Computed values

| Crystal | Theory | Remark | Reaction energy (each species adsorbed separately) [eV] |
|---|---|---|---|
| reaction H2O* + O* → 2 OH* on Ni/Si-terminated NiSi(010) (axes b < a < c) | r2SCAN+rVV10//rev-vdW-DF2 | not checked against measurements | -0.68 |